| compound | space group | functional | mean atomic volume [Å^3/atom] |
|---|---|---|---|
| Hf2CN | R3m | GGA-PBEsol | 15 |